First-principles data

At the r²SCAN+SOC level, a Sb dopant on an As site in Zr2ScAs (No. 63) (1-in-6 replacement) (remark: doubtful: it includes the strain energy of another functional's geometry) shows a ΔE_sub of 1.17 eV.
According to MACE-MPA-0 (machine-learned potential), a Si dopant on a Ga site (next to 6 Mg and 3 Sc) in GaScMg (No. 157) (1-in-9 replacement) has a ΔE_sub of 0.00 eV.
According to DFT-r2SCAN, a Bi dopant on a Sb site in Sc2SbSe (No. 187) (1-in-12 replacement) has a ΔE_sub of 0.69 eV.
According to DFT-r2SCAN, a Ta dopant on a vanadium site in zircon-type scandium vanadate (1-in-6 replacement) has a ΔE_sub of -0.59 eV.
According to DFT-PBEsol, an Al dopant on a Sn site (next to 11 Ag and 1 Sn) in Sn3Ag8 (No. 12) (1-in-9 replacement) has a ΔE_sub of -0.18 eV.
At the DFT-r2SCAN level, a La dopant on a Zr site in Zr2Si (dizirconium silicide) (No. 140) (1-in-16 replacement) shows a ΔE_sub of 1.79 eV.
According to DFT-PBEsol, a Hf dopant on a Ti site (site 1 of 3) in Ti5TaC4Si2 (No. 164) (1-in-20 replacement) has a ΔE_sub of 0.21 eV.
According to DFT-HSE06, an Al dopant on a Ge site in Au2BaGeTe4 (No. 23) (1-in-4 replacement) (remark: doubtful: it includes the strain energy of another functional's geometry) has a ΔE_sub of -0.73 eV.
At the AM05 level, As substituting for N (site 5 of 6) in BaN6 (P21/m) (1 in 48) (remark: doubtful: it includes the strain energy of another functional's geometry) shows a ΔE_sub of 3.59 eV.
At the SevenNet-l3i5 (machine-learned potential) level, a Pb dopant on a Sn site (site 2 of 3) in Sn4Zn3AgCa2 (No. 21) (1-in-12 replacement) shows a ΔE_sub of 0.31 eV.
At the DFT-PBEsol level, Cu substituting for Pd (4-fold site) in Sr2Pd3ZnSi4 (C222) (1 in 9) shows a ΔE_sub of 1.03 eV.
At the DFT-r2SCAN level, N substituting for P (next to 3 Al and 1 In) in InAl2P2Sb (Cm) (1 in 12) shows a ΔE_sub of 0.65 eV.
At the DFT-PBEsol level, a Mo dopant on an Al site in B2 ruthenium aluminide (No. 221) (1-in-16 replacement) shows a ΔE_sub of 0.58 eV.
According to SevenNet-0 (machine-learned potential), a Se dopant on an O site in cubic Rh2CuO4 (1-in-16 replacement) has a ΔE_sub of 1.91 eV.
According to DFT-PBEsol, Sc substituting for Yb in YbIr2 (Fd-3m) (1 in 8) has a ΔE_sub of -0.41 eV.
According to DFT-HSE06, a Sb dopant on a Sn site (site 2 of 4) in Si6CSn4Ge (No. 1) (1-in-12 replacement) (remark: doubtful: it includes the strain energy of another functional's geometry) has a ΔE_sub of 0.59 eV.
According to r²SCAN+D3(BJ), a Lu dopant on a La site in InLaOSe2 (No. 39) (1-in-8 replacement) has a ΔE_sub of 0.62 eV.
According to DFT-r2SCAN, a Cu dopant on a Co site in SnCo2Mn (No. 225) (1-in-16 replacement) has a ΔE_sub of 0.08 eV.
According to r²SCAN+rVV10, Mo substituting for Nb in CrNbCN (R3m) (1 in 7) (remark: doubtful) has a ΔE_sub of 1.64 eV.
According to SevenNet-0 (machine-learned potential), an Ag dopant on a Zn site in Al3ZnRu2 (No. 123) (1-in-4 replacement) has a ΔE_sub of -0.05 eV.
At the r²SCAN+SOC level, Ge substituting for Al (9-fold site) in PdAl3 (Pnma) (1 in 24) (remark: doubtful: it includes the strain energy of another functional's geometry) shows a ΔE_sub of 0.65 eV.
According to DFT-PBEsol, a Nb dopant on a Zr site (4-fold site) in AlNi4Zr5 (No. 83) (1-in-15 replacement) has a ΔE_sub of 0.68 eV.
According to TM, Te substituting for S (site 2 of 3) in Sn4Ge4S3Se5 (Pm) (1 in 6) (remark: doubtful: it includes the strain energy of another functional's geometry) has a ΔE_sub of 0.54 eV.
At the DFT (LDA) level, a Tl dopant on a Sn site in SnSb2Te4 (No. 166) (1-in-4 replacement) (remark: doubtful: it includes the strain energy of another functional's geometry) shows a ΔE_sub of 0.11 eV.
According to DFT-PBEsol, a Bi dopant on a Sb site in double perovskite YBa2SbO6 (1-in-4 replacement) has a ΔE_sub of 2.63 eV.
According to DFT-HSE06, Pb substituting for In (site 2 of 2) in Sc12ZnIn3 (P4/mmm) (1 in 6) (remark: doubtful: it includes the strain energy of another functional's geometry) has a ΔE_sub of 0.08 eV.
According to DFT-HSE06, a P dopant on a Ge site in MgCaGe (No. 129) (1-in-8 replacement) (remark: doubtful: it includes the strain energy of another functional's geometry) has a ΔE_sub of -0.35 eV.
According to r²SCAN+rVV10, an Au dopant on a Mg site in wolframite-type magnesium tungstate (1-in-4 replacement) has a ΔE_sub of 8.19 eV.
According to DFT-PBEsol, a Sb dopant on an As site (9-fold site) in Rh6ScAs4 (No. 187) (1-in-12 replacement) has a ΔE_sub of 0.55 eV.
According to SevenNet-l3i5 (machine-learned potential), Mn substituting for Ta in TiTaRuCo (Pmmm) (1 in 8) has a ΔE_sub of -0.28 eV.
At the DFT-HSE06 level, a Hg dopant on an Au site in AuPt3Hf4 (No. 6) (1-in-4 replacement) (remark: doubtful: it includes the strain energy of another functional's geometry) shows a ΔE_sub of 1.01 eV.
At the WC level, an O dopant on a S site (6-fold site) in BaHfS3 (barium hafnium sulfide) (No. 65) (1-in-18 replacement) (remark: doubtful: it includes the strain energy of another functional's geometry) shows a ΔE_sub of -2.60 eV.